Formula & Space group & Functional & Remark & CBM effective mass [m0] \\
\hline
C2 Si1 Zr1 & Pm, no. 6 & DFT (PBE) & doubtful: the gap is so narrow that the bands may be inverted & 1.08 \\